According to DFT-r2SCAN, tetragonal In3AuSr4 (No. 123) has an interband ε2 at 3 eV of 5.6 and an interband ε2 at 5 eV of 4.3.

According to DFT-r2SCAN, HfVAl6 (P4/mmm) has an interband ε2 at 3 eV of 24 and an interband ε2 at 5 eV of 14.

According to DFT-r2SCAN, rhombohedral Zr2CSe (No. 160) has an interband ε2 at 0.5 eV of 25, an interband ε2 at 0.75 eV of 36, an interband ε2 at 1 eV of 37, an interband ε2 at 1.25 eV of 25, an interband ε2 at 1.5 eV of 18 and an interband ε2 at 2 eV of 12.

According to DFT-r2SCAN, rhombohedral Zn9SrBa2 (No. 166) has an interband ε2 at 3 eV of 12 and an interband ε2 at 5 eV of 3.6.

At the DFT-r2SCAN level, Ca3Pt9B2As (P-3m1) shows an interband ε2 at 0.5 eV of 46, an interband ε2 at 0.75 eV of 41, an interband ε2 at 1 eV of 36, an interband ε2 at 1.25 eV of 30, an interband ε2 at 1.5 eV of 27 and an interband ε2 at 2 eV of 23.

At the DFT-r2SCAN level, tetragonal Ir4TaSc3 (No. 139) shows an interband ε2 at 3 eV of 13 and an interband ε2 at 5 eV of 16.

According to r2SCAN+rVV10, tetragonal BiAgCa2 (No. 123) has an interband ε2 at 0.5 eV of 21, an interband ε2 at 0.75 eV of 19, an interband ε2 at 1 eV of 21, an interband ε2 at 1.25 eV of 33, an interband ε2 at 1.5 eV of 25 and an interband ε2 at 2 eV of 11.

At the DFT-r2SCAN level, orthorhombic Zn10LaSr (No. 47) shows an interband ε2 at 0.5 eV of 75, an interband ε2 at 0.75 eV of 39, an interband ε2 at 1 eV of 24, an interband ε2 at 1.25 eV of 25, an interband ε2 at 1.5 eV of 29 and an interband ε2 at 2 eV of 27.